DFT results

PBEsol run on MoIr8 [No. 139] finished: lowest zone-center optical phonon frequency (negative if imaginary) = 112.7 cm^-1
PBEsol run on Zr4C3P [No. 166] finished: lowest zone-center optical phonon frequency (negative if imaginary) = 121.6 cm^-1
rVV10 run on C4H6O2Se2 [No. 2] finished: lowest zone-center optical phonon frequency (negative if imaginary) = 46.01 cm^-1
MACE-MPA-0 (machine-learned potential) run on Ta2NiAs [No. 11] finished: lowest zone-center optical phonon frequency (negative if imaginary) = 71.69 cm^-1
PBEsol run on Ag8InSn2 [No. 12] finished: lowest zone-center optical phonon frequency (negative if imaginary) = 55.28 cm^-1
MACE-MPA-0 (machine-learned potential) run on Cu2YMnSe4 [No. 121] finished: lowest zone-center optical phonon frequency (negative if imaginary) = 38.35 cm^-1
SevenNet-0 (machine-learned potential) run on Cu7Sn [No. 225] finished: lowest zone-center optical phonon frequency (negative if imaginary) = 63.59 cm^-1
HSE12s run on Ti6CoPd [No. 200] finished: lowest zone-center optical phonon frequency (negative if imaginary) = -130.5 cm^-1